compound & symmetry & system & theory & remark & result \\
\hline
monoclinic K4H2O2BrCl & Pm & - & r2SCAN & - & crystallographic density Dx 2.311 g/cm³; ⟨dNN⟩ 2.040 Å; unit cell dimension a 6.570 Å; b-axis length 4.227 Å; lattice constant c 8.318 Å; interaxial angle β in the conventional cell 108.0 ° \\
B1 zinc oxide & - & -1.5% uniaxial strain along [111], other dimensions held & r2SCAN & - & ⟨dNN⟩ 2.123 Å; d_min(O–first shell) 2.123 Å; longest O bond length in the first coordination shell 2.123 Å \\
monoclinic strontium superoxide (SrO4) & P2/m & - & LDA & - & cell volume per atom 13.6 Å3/atom \\
cubic Mn2CoAl & F-43m & - & optB86b-vdW & doubtful: the run may have ended in a false, metastable or unconverged electronic or spin state & largest atomic spin magnetic moment 2.997 Bohr magnetons \\
cubic silver tetracyanoborate (AgBC4N4) & P-43m & - & r2SCAN & - & cell volume per atom 18.9 Å3/atom \\
tetragonal Ir2ZnZr & I4/mmm & - & HISS & - & computed band-gap energy 0.00 eV \\
W2Cr3Si & Amm2 & - & PBEsol & without LO-TO splitting & maximum zone-center phonon frequency (no LO-TO splitting) 359 cm^-1 \\
hexagonal HfMoN2 & P-6m2 & - & r2SCAN & - & cell volume per atom 12.6 Å3/atom \\